Calculated properties

Crystal  Space group  System  Functional  Remark  Result
HfRh4Zn2Ga  P4/mmm, #123  -  r2SCAN  -  ρab (phonon-limited, 300 K) 8.094 μΩ-cm; c-axis electron-phonon resistivity at room temperature 7.162 μΩ-cm; λe-ph 0.090; mean free path le of conduction electrons at room temperature 34.38 nm
Sr2IrRuFe2Sn4  C222  on the lattice of Sr2IrRuFe2Ge4  HSEsol  -  DOS within ~0.2 eV of EF 0.328 states/eV per atom; spin polarization near the Fermi level 19.33 %; largest on-site spin moment 3.032 μ_B
Hg2Zn3S2Te3  R3m, #160  -  HSE06  -  cell volume per atom 28 Å^3/atom
ordered AlSb0.6As0.4  Cm, #8  -  SevenNet-0 (machine-learned potential)  -  cell volume per atom 27 Å^3/atom
K5AgO2Po  P4/mmm, #123  -  PET-MAD-S 1.6 (machine-learned potential)  -  elastic tensor component C44 6.94 GPa; Voigt-Reuss-Hill Poisson ratio ν_VRH 0.305; polycrystalline longitudinal elastic wave velocity vl 3.359 km s⁻¹; polycrystalline transverse sound velocity 1.779 km s⁻¹; elastic Debye temperature θD 190.1 K
hcp Al  P6_3/mmc, #194  uniaxial strain ∥ [0001]: +1.6%  HISS  without LO-TO splitting  highest-frequency Γ mode without LO–TO splitting 300 cm-1
Y2RuNi3  R-3m, #166  -  PBEsol  -  lowest Γ-point phonon frequency excluding acoustic modes (imaginary reported as negative) 111.8 cm-1
W2MoPd  P4/mmm, #123  -  PET-MAD-S 1.6 (machine-learned potential)  -  bulk modulus B0 244 GPa
InGa2AlAs4  P-42m  -  r2SCAN  -  mass density 4.993 g/cm³; avg. NN distance rNN 2.487 Å; a 5.776 Å; cell length c 5.791 Å; mean As-site bond distance (CN = 4) 2.505 Å
V2Pt3Ir3  P-6m2, #187  -  PET-MAD-S 1.6 (machine-learned potential)  without LO-TO splitting  highest-frequency Γ mode without LO–TO splitting 241 cm-1
Ta3VW4  Cmmm, #65  -  LDA  -  calculated band gap 0.0 eV
In3Al2P5  Imm2  -  GFN1-xTB (tight binding)  -  lowest Γ-point phonon frequency excluding acoustic modes (imaginary reported as negative) 50.08 cm-1
MnOsSi4  P4/mmm, #123  -  r2SCAN  -  ΔHf -0.2 eV per atom
BaAu2SnSe4  I222, #23  -  r2SCAN0  -  calculated direct band gap 2.393 eV
ZrTa2AlC2  P6_3mc, #186  -  r2SCAN-L  -  DOS within ~0.4 eV of EF 0.307 states/eV per atom
SrPtZn2  R-3m, #166  -  HSE06  -  DOS within ~0.2 eV of EF 0.420 states/eV per atom; average Fermi velocity 6.868 10⁵ m/s
Sc2PBi  P6_3/mmc, #194  -  HISS  -  cell volume per atom 23 Å^3/atom
CdSnPAs  R3m, #160  -  PBEsol  without LO-TO splitting  highest-frequency Γ mode without LO–TO splitting 316 cm-1
ordered Ba0.5Sr0.5Te  P4/mmm, #123  -  sX-LDA  -  calculated direct band gap 2.017 eV
Cu4Sn2Se3STe2  P1, #1  -  PBEsol  without LO-TO splitting  highest-frequency Γ mode without LO–TO splitting 301 cm-1
Ba2ZrMnO6  Fm-3m, #225  -  r2SCAN+rVV10  not the ground state  cell volume per atom 13 Å^3/atom
SrTiPt  P4/nmm, #129  -  LAK  -  ΔHf -0.8 eV per atom
Ti3RuCd2  P4/mmm, #123  -  r2SCAN  doubtful  frequency of the highest optical mode at Γ in the computed cell 289.4 cm-1
γ-InSe  R3m  +2.25% shear strain between [1-100] and [11-20]  HSE06+D3  -  avg. NN distance rNN 2.634 Å; shortest bond length from In to its first coordination sphere 2.634 Å; d_max from In to its first coordination shell 2.788 Å